Simulation summary

A free-standing 0.68 nm thick (112) film of NbAs (I41md) (6 atomic layers, unlike faces with the top one Nb-terminated, with 3.2 Cl atoms/nm² adsorbed in an ordered layer on the top face) was studied in r²SCAN (remark: magnetic here, unlike the bulk, perhaps spuriously), where its height of Cl above the film's highest atom equals 1.87 Å and its shortest distance from adsorbed Cl to Nb equals 2.55 Å.
O_{i}–Ga_{Al} in α-Al2O3 (R-3c) (charge -1, spin 1/2, about C1 symmetry, nucleus: Al with 6 O at 1.83 to 2.05 Å, 1.85 Å from the atom with the most spin) was studied in DD-PBE0 on HSE06 geometries (remark: this charge is never the stable one; the isotropic part lacks core polarization), where its isotropic ²⁷Al hyperfine coupling a equals -13.7 MHz and its axial ²⁷Al hyperfine coupling b (A∥ = a + 2b) equals 0.77 MHz.
AlN, layered hexagonal, buckling suppressed by constraint, cation-site dopants Mg (37.5%) and Mo (12.5%) (unstressed, disorder represented by a single Al24Mg18Mo6N48 quasirandom cell) was studied in r²SCAN+rVV10 (remark: not checked against measurements), where its lattice constant a equals 3.408 Å and its lattice constant c equals 4.289 Å.
Within HSE06 on r²SCAN geometries, a Zn atom (neighbours O at 1.91, 2.02, 2.16 and 2.16 Å; H at 1.73 Å; nearest metal In at 2.98 Å; 1.73 Å from the defect) at an O vacancy with one H 3.6 Å away (charge -1; as H on metal; the missing O was bonded to 2 In, 1 Ga and 1 Zn; the metals nearest to the vacant site are Zn at 1.8 Å, In at 1.8 Å, Zn at 2.5 Å, In at 2.7 Å and In at 3.5 Å) in amorphous In-Ga-Zn oxide (In:Ga:Zn = 4:1:1) (remark: such values missed their lab check; a learned potential made the glass; it may ionize in a larger cell; metals trap two of the electrons, and in HSE06 such forms are almost never as stable as charge +1; the sign means little, as η is near 1) is found to have a quadrupole coupling C_Q of ⁶⁷Zn of 19.6 MHz and a field-gradient asymmetry η of 0.91.
A Zn atom (bonded to 4 O; 3.01 Å from the defect) at interstitial H (charge -1; as H on metal; nearest metals Zn at 1.6 Å, Ga at 2.9 Å, Zn at 3.0 Å, Zn at 3.2 Å and Ga at 3.4 Å) in amorphous Ga-Zn mixed oxide with a molar Ga-to-Zn ratio of 1:2 was studied in r²SCAN (remark: not checked against measurements; a learned potential made the glass; usually not the lowest form at this charge; without the cell's charged background, about 0.2 eV higher per unit of positive charge; with the core hole its sign may differ), where its initial-state Zn 1s binding-energy shift (relative to its element's mean in the defect-free film) equals -0.32 eV and its initial-state Zn 1s binding-energy shift (relative to the same atom without the defect) equals -0.13 eV.
Within rev-vdW-DF2, an adlayer of Cp on Al/Cu-terminated θ-CuAl2(101) (supercell area of 1.41 nm²) (remark: not checked against measurements) is found to have a mean formation energy per adsorbate (0.7 per nm², against CH4(g) and H2(g)) of 5.19 eV, a mean formation energy per adsorbate (1.4 per nm², against CH4(g) and H2(g)) of 5.22 eV, a mean formation energy per adsorbate (2.1 per nm², against CH4(g) and H2(g)) of 5.28 eV, a mean formation energy per adsorbate (2.8 per nm², against CH4(g) and H2(g)) of 5.31 eV, a mean formation energy per adsorbate (3.6 per nm², against CH4(g) and H2(g)) of 5.48 eV and a mean formation energy per adsorbate (4.3 per nm², against CH4(g) and H2(g)) of 5.59 eV.
Within rev-vdW-DF2//r²SCAN+rVV10, the etch step (*Si)2(*SiH)SiH + F2(g) → (*Si)(*SiH)SiHF + *SiF (F2 breaking the Si-Si back bond; biaxially strained by -2%) on hydrogen-passivated Si(100)-2×1 surface with one hydrogen atom on each dimer atom (cell area 1.14 nm²) (remark: not checked against measurements) is found to have a reaction energy (from the separated reactants to the product) of -6.46 eV.
Within RPBE on r²SCAN geometries, one impact of a neutral 25 eV Ar atom on low-quartz SiO2(0001) with 5.6 HF per nm² in addition to 9.7 geminal silanols per nm² (0° incidence, aim 0.1 Å from the highest Si atom, line of flight 0.63 Å from O at +3.1 Å and 0.63 Å from H at +2.6 Å relative to the top, T_slab = 0 K) (remark: not checked against measurements; a longer run might end differently; one trajectory, not a mean) is found to have a lasting energy change (of the relaxed slab and whatever left it, at rest, over the untouched slab and the free projectile) of 0.83 eV.
polar orthorhombic (Pca21) Hf0.75Zr0.25O2 with Mg on 3.12% of the cation sites and compensating vacancies on 1.56% of the O sites (stress-free, one quasi-random Hf23Zr8MgO63 cell, single domain, axis 1 the long one and 3 along the polarization as counted from fluorite) was studied in r²SCAN (remark: not checked against measurements), where its elastic constant C11 equals 361 GPa, its elastic constant C22 equals 395 GPa, its elastic constant C33 equals 397 GPa, its elastic constant C23 equals 128 GPa, its elastic constant C13 equals 106 GPa and its elastic constant C12 equals 137 GPa.
the gas-phase reaction MoOCl4 + Si(OCH3)(OSiH3)3 → MoO(CH3O)Cl3 + SiCl(OSiH3)3 (second reactant: a molecular model of a methoxy group; surface modeled: silica) was studied in ωB97M-V//ωB97X-D3(BJ) (remark: not checked against measurements), where its Gibbs energy of reaction at 100 °C and 1 bar equals -22.8 kJ/mol, its Gibbs energy of reaction at 200 °C and 1 bar equals -22.8 kJ/mol, its Gibbs energy of reaction at 300 °C and 1 bar equals -22.9 kJ/mol and its Gibbs energy of reaction at 400 °C and 1 bar equals -23.0 kJ/mol.
the gas-phase abstraction Rh(C2H4)2(acac) + Cl → Rh(CH3C(O)CHC(CH2)O)(C2H4)2 + HCl (acac: acetylacetonate) was studied in ωB97X-D3(BJ), where its Hirshfeld charge on the Rh in the first product equals 0.36 e, its Cl-H distance (new bond in the second product) equals 1.28 Å, its Cl-H Mayer bond order (new bond in the second product) equals 0.99 and its Hirshfeld charge on the Cl in the second product equals -0.13 e.
P_{i} in CdMg3Te4 (P-43m) (ordered alloy, under the most favorable growth conditions for the defect, Δμ_P = -0.01 eV relative to the elemental phase) was studied in r²SCAN+rVV10 with HSE06 band edges + a polaron self-interaction correction (remark: a lower state may be missing; not checked against measurements), where its formation energy with Fermi level at valence band top (charge 0) equals 2.42 eV and its formation energy with Fermi level in mid gap equals 2.42 eV.
Within RPBE ΔSCF on r²SCAN+rVV10 geometries, an Al atom (bonded to C and 2 Cl, and to N of the surface) of intact adsorbed AlMeCl2 on bare (100) face of TiN (θ = 0.86 nm⁻²) (remark: not checked against measurements) is found to have a core-level Al 2p3/2 binding-energy shift (relative to Al bonded to C and 2 Cl in gaseous AlMeCl2, after adding the adsorbate-free surface's work function) of -4.14 eV.
Within binary-encounter-Bethe (BEB) theory on Hartree-Fock orbitals with an ωB97M-V threshold, gaseous Cr(C6H6) (name: (benzene)chromium) (remark: not checked against measurements) is found to have an electron-impact ionization rate coefficient (Maxwellian electrons, kT = 2 eV) of 3.7e-15 m³/s, an electron-impact ionization rate coefficient (Maxwellian electrons, kT = 3 eV) of 1.3e-14 m³/s, an electron-impact ionization rate coefficient (Maxwellian electrons, kT = 5 eV) of 4.4e-14 m³/s and an electron-impact ionization rate coefficient (Maxwellian electrons, kT = 10 eV) of 1.5e-13 m³/s.
the gas-phase dissociative ionization e⁻ + S(OH)(OtBu) → S(OH)⁺ + OtBu + 2 e⁻ was studied in B2GP-PLYP-D3(BJ)//ωB97X-D3(BJ) (remark: not checked against measurements), where its thermochemical threshold energy at 0 K equals 12.14 eV.
Within PBEsol ΔSCF on r²SCAN+rVV10 geometries, a C atom (in C2H5O; bonded to 3 H and C) of reacted Si(OEt)4 (split into C6H15O3Si (on Hf and O) and C2H5O (on Hf)) on pristine (001) facet of m-HfO2 (θ = 0.95 nm⁻²) (remark: not checked against measurements; the surface is metastable, as it has a lower form; other products may be lower) is found to have a core-level C 1s binding-energy shift (relative to C bonded to 3 H and C in gaseous Si(OEt)4) of 0.07 eV.